Computed values

According to DFT-LDA, MoSTe in R3m, rhombohedral has a V/N of 20.3 Å³/atom.